DFT results

Calculations on a (010)-oriented surface of MoTiHf2N2 (space group Amm2, #38) (slab thickness = 7.5 Å) with HSE06 yield a density of states within about 0.2 eV of the Fermi level of 0.367 states/eV per atom.
With r²SCAN, we obtain for the (11-20) surface of BaLa2Pt (space group R-3m) (8.4 Å film) a density of states within about 0.2 eV of the Fermi level of 1.673 states/eV per atom.
With rVV10, we obtain for NiAs-type aluminum phosphide a density of states within about 0.2 eV of the Fermi level of 0.164 states/eV per atom and a mean Fermi velocity of 6.135 10⁵ m/s.
Calculations on a (10-10)-oriented surface of Y3As2Bi (space group P-3m1, #164) (slab thickness = 14.3 Å) with r²SCAN+SOC yield a density of states within about 0.2 eV of the Fermi level of 0.231 states/eV per atom.
Calculations on the (110) surface of Ag3SiTe4 (space group Pmn21) (11.3 Å film) with r²SCAN+SOC yield a density of states within about 0.2 eV of the Fermi level of 0.505 states/eV per atom.
With N12, we obtain for a (110)-oriented surface of Zn2IrY8 (space group C2/m, #12) (slab thickness = 14.5 Å) a density of states within about 0.2 eV of the Fermi level of 1.068 states/eV per atom.
With WC, we obtain for NiLaAs2 (space group P4/nmm, #129) a density of states within about 0.2 eV of the Fermi level of 0.731 states/eV per atom.
Calculations on ThCr2Si2-type Fe2ErGe2 with PBEsol yield a density of states within about 0.2 eV of the Fermi level of 2.226 states/eV per atom, a spin polarisation near the Fermi level of -80.21 % and a largest spin moment on one atom of 2.554 μB.
With HSE06, we obtain for a (10-10)-oriented surface of AlAg2Y3 (space group P-3m1, #164) (slab thickness = 13.1 Å) a density of states within about 0.2 eV of the Fermi level of 0.654 states/eV per atom.
Calculations on a (010)-oriented surface of dihafnium nitride (space group Pnnm, #58) (slab thickness = 5.4 Å) with r²SCAN+D3(BJ)+SOC yield a density of states within about 0.2 eV of the Fermi level of 1.006 states/eV per atom.
With r²SCAN, we obtain for the (11-20) surface of Hf3ZrBi2P2 (space group P3m1) (7.6 Å film) a density of states within about 0.2 eV of the Fermi level of 0.559 states/eV per atom.
Calculations on a (0001)-oriented surface of hexagonal Pt3Zr (slab thickness = 11.5 Å) with r²SCAN+D3(BJ)+SOC yield a density of states within about 0.2 eV of the Fermi level of 0.505 states/eV per atom.
Calculations on the (11-20) surface of BaPd2Ge (space group R-3m) (13.1 Å film) with PBEsol yield a density of states within about 0.2 eV of the Fermi level of 0.563 states/eV per atom.
Calculations on a sheet of VOBr2 (space group Immm) (2 layers) with LDA yield a density of states within about 0.2 eV of the Fermi level of 0.516 states/eV per atom, a spin polarisation near the Fermi level of 99.84 % and a largest spin moment on one atom of 1.194 μB.
Calculations on the (001) surface of Sr2O5I (space group C2) (16.9 Å film) with r²SCAN yield a density of states within about 0.2 eV of the Fermi level of 0.473 states/eV per atom.
Calculations on the (110) surface of Ca3Mg2Al (space group P4/mmm) (5.4 Å film) with r²SCAN yield a density of states within about 0.2 eV of the Fermi level of 0.969 states/eV per atom.
With optPBE-vdW, we obtain for the (11-20) surface of TaNbW4 (space group P-3m1) (4.5 Å film) a density of states within about 0.2 eV of the Fermi level of 1.141 states/eV per atom.
With HSE06, we obtain for the (110) surface of Ru4PdSi5 (space group P4/mmm) (6.2 Å film) a density of states within about 0.2 eV of the Fermi level of 0.329 states/eV per atom.
With HSE03, we obtain for GdCuCd (space group P-62m) a density of states within about 0.2 eV of the Fermi level of 0.621 states/eV per atom, a spin polarisation near the Fermi level of 21.62 % and a largest spin moment on one atom of 7.231 μB.
Calculations on a (10-11)-oriented surface of Pt3Hf2Mg2 (space group R-3m, #166) (slab thickness = 11.7 Å) with HSE06 yield a density of states within about 0.2 eV of the Fermi level of 0.346 states/eV per atom.
Calculations on a (10-10) slab of Sn3Ni2RhLa3 (roughly 13 angstroms thick, using the ordered phase's crystallographic axes, outermost lanthanum atoms replaced by yttrium) with HSE06 yield a density of states within about 0.2 eV of the Fermi level of 0.376 states/eV per atom.
With PBEsol, we obtain for a (001)-oriented surface of InY2N (space group Cmcm, #63) (slab thickness = 4.8 Å) a density of states within about 0.2 eV of the Fermi level of 0.617 states/eV per atom.
With HSE06, we obtain for a (010)-oriented surface of InCuMg4 (space group C2/c, #15) (slab thickness = 12.4 Å) a density of states within about 0.2 eV of the Fermi level of 0.357 states/eV per atom.
With r²SCAN, we obtain for a (10-11)-oriented surface of Zr2Mg3 (space group R-3m, #166) (slab thickness = 11.0 Å) a density of states within about 0.2 eV of the Fermi level of 0.801 states/eV per atom.
Calculations on the (10-10) surface of Mg5Cu (space group P-62m) (13.8 Å film) with r²SCAN (remark: doubtful) yield a density of states within about 0.2 eV of the Fermi level of 0.379 states/eV per atom.
Calculations on a (001)-oriented surface of Sc4O5 (space group I4/m, #87) (slab thickness = 6.5 Å) with HSE06 yield a density of states within about 0.2 eV of the Fermi level of 0.273 states/eV per atom.
With vdW-DF-cx, we obtain for a (001) slab of Cu2NiTi (approximately 10 Å in thickness, {001}-oriented in the parent tetragonal frame, silver in place of the outermost copper) a density of states within about 0.2 eV of the Fermi level of 0.610 states/eV per atom.
Calculations on a (10-10)-oriented surface of Mo4W2Nb3 (space group P-3m1, #164) (slab thickness = 15.5 Å) with PBEsol yield a density of states within about 0.2 eV of the Fermi level of 0.689 states/eV per atom.
Calculations on a (110)-oriented surface of gallium-III (space group I4/mmm, #139) (slab thickness = 18.0 Å) with r²SCAN+rVV10 yield a density of states within about 0.2 eV of the Fermi level of 0.366 states/eV per atom.
Calculations on a (11-20)-oriented surface of MoWTa2P4 (space group P-6m2, #187) (slab thickness = 6.5 Å) with HSE06 yield a density of states within about 0.2 eV of the Fermi level of 0.646 states/eV per atom.
With r²SCAN, we obtain for Mn2Fe3Ni2 (space group C2/m) (remark: not the ground state) a density of states within about 0.2 eV of the Fermi level of 0.820 states/eV per atom, a spin polarisation near the Fermi level of -29.02 % and a largest spin moment on one atom of 3.068 μB.
Calculations on a (100) slab of AlMoSb (approx. thickness 9 Å, Tl instead of the outermost Al) with HSE06 yield a density of states within about 0.2 eV of the Fermi level of 0.310 states/eV per atom.